Computed values

Crystal & Symmetry & Theory & Remark & Formation energy from the elements [eV per atom] \\
\hline
Ba2Ag2O2Se & Immm & DFT-r2SCAN & doubtful & -1.5 \\
Li2InBiBr6 & R-3 & MACE-MPA-0 (machine-learned potential) & - & -1.2 \\
Cs3Rb2AuSbP & R3m & MS0 & - & -0.5 \\
Au2HgGeTe2S2 & C2 & PET-OMAD-S+D3(BJ) (machine-learned potential) & - & 0.0 \\
YMn2B6 & Immm & LAK & doubtful: it includes the strain energy of another functional's geometry & -0.4 \\
Sc2NaInSe4 & P2/m & PET-MAD-S 1.6 (machine-learned potential) & - & -1.6 \\
Ru2Nb2C3 & C2/m & DFT-r2SCAN & - & -0.2 \\
Cr6AlP & Pm-3 & DFT-r2SCAN & - & 0.0 \\
TaReGe & P-62m & DFT-PBEsol & - & -0.2 \\
C18H8N4Te2 & C2/m & r²SCAN+D3(BJ)-ATM & - & 0.1 \\
ScMnGe & Pnma & SevenNet-l3i5 (machine-learned potential) & not the ground state & -0.6 \\
Pb3CdTe4 & P-43m & SevenNet-l3i5 (machine-learned potential) & - & -0.3 \\
Mn2W5 & C2/m & mBEEF & doubtful: it includes the strain energy of another functional's geometry & 0.2 \\
Mo2P3 & C2/m & PET-OMat-S (machine-learned potential) & - & -0.5 \\
C16H12N8S2 & P-1 & r²SCAN+D3(BJ) & - & 0.1 \\
Ba4NiSbO8 & Cmmm & DFT-r2SCAN & - & -2.4 \\
KSnAs & P63mc & DFT-PBEsol & - & -0.4 \\
Y2TiCoSi2 & P-4m2 & PET-OMat-S (machine-learned potential) & - & -0.7 \\
Ga3Y4BN8 & P3m1 & PET-OMat-S (machine-learned potential) & - & -0.8 \\
AlB3N2P2 & Pmm2 & PET-MAD-S 1.6 (machine-learned potential) & - & -0.4 \\
CrNi6Sn & P4/mmm & PET-OMat-S (machine-learned potential) & - & -0.1 \\
FeRh3 & P63/mmc & MACE-MPA-0 (machine-learned potential) & not the ground state & 0.0 \\
Co4NiVS8 & R3m & PET-OMat-S (machine-learned potential) & - & -0.5 \\
Pb2SnMgTe4 & C2/m & DFT-PBEsol & - & -0.5 \\
SrOsFeO6 & P-31m & DFT-PBEsol & not the ground state & -1.6 \\
Ir5CuAl4 & P4/mmm & SCAN & doubtful: it includes the strain energy of another functional's geometry & -0.9 \\
VRe3Te8 & R-3m & r²SCAN+rVV10 & doubtful: it includes the strain energy of another functional's geometry & 0.1 \\
NbW3Se7Te & P3m1 & r²SCAN+D3(BJ) & - & -0.6 \\
zirconium monosulfide (ZrS) & F-43m & DFT-HSE06 & - & -1.0 \\
LaIr2In2 & I4/mmm & rev-vdW-DF2 & - & -0.2 \\
PtPdZnGa & P4mm & PET-OMAD-S (machine-learned potential) & - & -0.6 \\
Ta4N5 & I4/m & r²SCAN+rVV10 & doubtful: it includes the strain energy of another functional's geometry & -1.4 \\